product complex of the gas-phase ligand exchange Ir(Me-amd)(CO)2 + Al(CH3)3 → Ir(CH3)(CO)2 + Al(Me-amd)(CH3)2, singlet; Me-amd: N,N'-dimethylacetamidinate by ωB97X-D3(BJ) → Al-N distance (bond that the reaction forms) 1.92 Å, Al-N Mayer bond order (bond that the reaction forms) 0.72